DFT results

gas-phase dissociative electron attachment e⁻ + PMe2(SMe) → PMe2 + SMe⁻; r²SCAN-D4//ωB97X-D3(BJ) (remark: not checked against measurements); 0 K thermochemical threshold energy: 1.00 eV
the gas-phase dissociative ionization e⁻ + Fe(CO)(NO)2 → Fe(CO)(NO)⁺ + NO + 2 e⁻; ωB97M-V//ωB97X-D3(BJ) (remark: not checked against measurements; spin-contaminated; a ground state's spin is unsure); 0 K thermochemical threshold energy: 8.94 eV
gas-phase ion-pair formation e⁻ + Ru(allyl)I(CO)3 → Ru(allyl)(CO)3⁺ + I⁻ + e⁻; PBE0-D3(BJ)//ωB97X-D3(BJ) (remark: not checked against measurements); 0 K thermochemical threshold energy: 6.27 eV
the gas-phase dissociative ionization e⁻ + AlH2(NEtMe2) → AlH(NEtMe2)⁺ + H + 2 e⁻; r²SCAN-D4//ωB97X-D3(BJ) (remark: not checked against measurements); 0 K thermochemical threshold energy: 8.60 eV
electron-induced dipolar dissociation of gaseous VOBr₃ into O⁻ and VBr₃⁺; B2GP-PLYP-D3(BJ)//ωB97X-D3(BJ) (remark: not checked against measurements); 0 K thermochemical threshold energy: 13.70 eV
the gas-phase dissociative ionization e⁻ + MoCl3(NCMe) → MoCl2(NCMe) + Cl⁺ + 2 e⁻, NCMe: acetonitrile; B2GP-PLYP-D3(BJ)//ωB97X-D3(BJ) (remark: not checked against measurements); 0 K thermochemical threshold energy: 15.84 eV
gas-phase ion-pair formation e⁻ + MoMe(CO)3 → MoMe(CO)2⁻ + CO⁺ + e⁻; r²SCAN-D4//ωB97X-D3(BJ) (remark: not checked against measurements; a ground state's spin is unsure); 0 K thermochemical threshold energy: 14.25 eV
the gas-phase dissociative ionization e⁻ + Co(C2Me2)(CO)(NO) → Co(CO)(NO) + MeC≡CMe⁺ + 2 e⁻, C2Me2: 2-butyne; ωB97M-V//ωB97X-D3(BJ) (remark: not checked against measurements; spin-contaminated); 0 K thermochemical threshold energy: 10.76 eV